Simulation summary

LDA run on Sn2Pd8Pt (Immm), (001) slab, 17.8 Å thick layer finished: vacuum work function = 5.04 eV
HISS run on FeSi (Pm-3m), (110) surface, 17.4 Å film finished: vacuum work function = 4.77 eV
r²SCAN run on Rh2Cr (I41/amd), (001) slab, 11.3 Å thick layer (remark: doubtful) finished: vacuum work function = 4.75 eV
GAM run on Ti2NbHfC4 (Cm), (010) slab, 4.7 Å thick layer finished: vacuum work function = 3.85 eV
r²SCAN+SOC run on Ir3Ti (P63/mmc), (10-11) slab, 9.6 Å thick layer finished: vacuum work function = 4.74 eV
PBEsol run on InCuAu, (001) slab, thickness t ≈ 14 Å (ordered-cell indices) finished: vacuum work function = 4.35 eV
r²SCAN+SOC run on Au5Pt (Cmmm), (010) slab, 6.0 Å thick layer finished: vacuum work function = 5.15 eV
PBEsol run on CoCu5Al (R3m), (11-20) surface, 3.8 Å film finished: vacuum work function = 4.56 eV
r²SCAN run on Sr2MgZnBi4 (I-4m2), (100) surface, 9.1 Å film (remark: doubtful) finished: vacuum work function = 3.63 eV
PBEsol run on Cu2SiTe3 (Fdd2), (010) slab, 18.7 Å thick layer (remark: doubtful) finished: vacuum work function = 4.78 eV
r²SCAN+SOC run on Sc3AuAl2 (P4/mmm), (110) surface, 4.8 Å film finished: vacuum work function = 3.43 eV
PBEsol run on Ga2IrLa5 (Pbam), (100) slab, 7.9 Å thick layer finished: vacuum work function = 2.62 eV